Computed values

According to EAM (force field), Mo6Pt7 (R-3m) (remark: doubtful: the cell is unstable against strain in DFT) has an elastic stiffness constant C44 of 70.64 GPa, a Hill-averaged Poisson ratio of 0.348, a vL (polycrystal) of 4.665 km/s, a polycrystalline transverse sound velocity of 2.251 km/s and an elastic-constant Debye temperature TD of 300.1 K. According to r2SCAN, Pt5Rh3 (R-3m) has a ρ of 18.05 g/cc, a mean NN distance of 2.751 angstrom, a lattice parameter along the a axis of 5.512 angstrom, a unit cell dimension c of 13.47 angstrom and a mean distance d_avg of the 12 nearest atoms from the Rh site of 2.754 angstrom. At the HSE06 level, Ru3Ga2B2 (Cmmm) shows a density of states N(E) averaged over approximately EF ± 0.2 eV of 0.249 states/eV per atom. According to rev-vdW-DF2, Nb3TeI7 (P3m1) (uniaxially strained by -0.8% along [11-20]) has an effective mass of electrons of 0.77 mₑ.